DFT results

crystal; case; method; remark; result
P21/c monoclinic phase of Hf0.5Zr0.5O2 with N dopants at 3.12% of anion sites and charge-neutralizing O vacancies at 1.56% of sites; in-plane lattice fixed to the polar phase's (001) plane at 0% biaxial strain, most stable orientation of this phase, one Hf16Zr16O61N2 special quasirandom structure; LDA; not checked against measurements; computed energy band gap (counting any defect levels) 3.5 eV
rutile TiO2 with 1 Zr for Ti in 8 formula units; (001) film at 0% biaxial strain, space group C2/m; HSE06 on r²SCAN+rVV10 geometries; not checked against measurements; computed energy band gap 3.5 eV
monolayer GaSe-type AlS on a polar monolayer of CuInP2S6; √3×√3 on 1×1 cells, rotated by 30°, the polar layer strained to fit, the polar layer's dipole towards GaSe-type AlS, which lies on its side with the Cu; HSE06 on r²SCAN+rVV10 geometries; not checked against measurements; computed energy band gap 2.6 eV
wurtzite GaN doped with 41.7% Sc on the cation sites; no applied stress, one SQS realization with cell contents Ga28Sc20N48; r²SCAN+rVV10; the same calculation in HSE06 missed its lab check; computed energy band gap (counting any defect levels) 3.0 eV
polar orthorhombic (Pca21) Hf0.5Zr0.5O2 with Gd on 6.25% of the cation sites and compensating vacancies on 1.56% of the O sites; (111) film at -3% biaxial strain, one quasi-random Hf15Zr15Gd2O63 cell, uniform polarization reversal with the polar and spacer layers swapping roles; HSE06 on r²SCAN+rVV10 geometries; 4f levels left out; computed energy band gap (at the transition state) 5.0 eV
wurtzite GaN with Sc on 8.33% of the cation sites; (0001) film at 0% biaxial strain, one quasi-random Ga44Sc4N48 cell; PBEsol; the same calculation in HSE06 missed its lab check; computed energy band gap (counting any defect levels) 2.1 eV
Gd/F co-substituted polar orthorhombic Hf0.5Zr0.5O2, Gd at 3.12% of the cation sublattice and F at 1.56% of the anion sublattice; zero stress, single Zr16Hf15GdO63F SQS, lowest-energy unconstrained switching path found, 32 f.u. reversed; HSE06 on r²SCAN+rVV10 geometries; 4f levels left out; computed energy band gap (at the transition state) 5.8 eV
wurtzite GaN with La on 16.7% of the cation sites; stress-free, one quasi-random Ga40La8N48 cell, uniform polarization reversal through the layered hexagonal structure; HSE06 on r²SCAN+rVV10 geometries; -; computed energy band gap (at the transition state) 2.3 eV
Ca-doped polar orthorhombic HfO2 (Pca2₁) with Ca on 3.12% of cation sites and charge-compensating vacancies on 1.56% of O sites; in-plane lattice fixed to the polar phase's (111) plane at -3% biaxial strain, most stable orientation of this phase, one Hf31CaO63 special quasirandom structure; HSE06 on r²SCAN+rVV10 geometries; not checked against measurements; computed energy band gap (counting any defect levels) 5.3 eV
monoclinic P21/c HfO2 with 6.25% cation-site Gd doping and 1.56% of O sites vacant for charge compensation; in-plane lattice fixed to the polar phase's (111) plane at -2% biaxial strain, most stable orientation of this phase, one Hf30Gd2O63 special quasirandom structure; HSE06 on r²SCAN+rVV10 geometries; "not checked against measurements; the monoclinic phase is strongly distorted; 4f levels left out"; computed energy band gap (counting any defect levels) 5.6 eV
monoclinic P21/c HfO2 with 6.25% cation-site Sc doping and 1.56% of O sites vacant for charge compensation; in-plane lattice fixed to the polar phase's (111) plane at +1% biaxial strain, most stable orientation of this phase, one Hf30Sc2O63 special quasirandom structure; PBEsol; not checked against measurements; computed energy band gap (counting any defect levels) 3.6 eV
cobalt-doped tetragonal ZrO2 (space group P42/nmc) with Co on 6.25% of its cation sites and compensating vacancies on 3.12% of its O sites; no applied stress, one SQS realization with cell contents Zr30Co2O62; HSE06 on r²SCAN+rVV10 geometries; not checked against measurements; computed energy band gap (counting any defect levels) 4.6 eV